DFT results

Q: What does EAM (force field) give for W4Ag (space group I4/mmm) (remark: doubtful: it relaxed to a cell whose proportions differ from the given one's by over 8%)?
A: The cell volume per atom is 16.4 Å3/atom.

Task: estimate the DFT-PBEsol result for orthorhombic InAl3P2SbAs (space group Amm2) (at 1.5 GPa).
Answer: cell volume per atom 23.7 Å3/atom